DFT results

Zr2PtSi2Ge [Pmn21], (100) surface, 8.1 Å film / HSEsol (remark: doubtful: it includes the strain energy of another functional's geometry) / surface energy 1.8 J/m²
Ba2GeTe2F2 [P-4m2], As substituting for Te, 1 in 8 / PET-MAD-S 1.6 (machine-learned potential) / substitution energy 1.2 eV